LAK on r2SCAN geometries run on amorphous In-Ga-Zn-O (In:Ga:Zn = 3:1:2), O atom (bonded to 3 In and 1 Ga; 3.26 Å from the defect) at interstitial H (charge -1; as a hydroxyl; nearest metals In at 2.6 Å, In at 2.7 Å, In at 3.0 Å, In at 3.0 Å and In at 3.1 Å) (remark: such values missed their lab check; a learned potential made the glass; the structure isn't a minimum in HSE06; it may ionize in a larger cell; metals trap two of the electrons, and in HSE06 such forms are almost never as stable as charge +1; includes a lasting rearrangement of the glass) finished: ¹⁷O quadrupole coupling C_Q (eQV_zz/h) = 3.21 MHz
DFT (r2SCAN) run on amorphous In-Ga-Zn-O (In:Ga:Zn = 1:3:2), O atom (bonded to 2 Ga and 1 Zn; 2.47 Å from the defect) at an O vacancy (charge +2; the missing O was bonded to 1 In and 3 Ga; nearest metals Ga at 2.2 Å, In at 2.3 Å, Ga at 2.5 Å, Ga at 2.6 Å and Ga at 3.0 Å) (remark: such values missed their lab check; a learned potential made the glass) finished: ¹⁷O quadrupole coupling C_Q (eQV_zz/h) = -5.73 MHz, EFG asymmetry parameter η = 0.86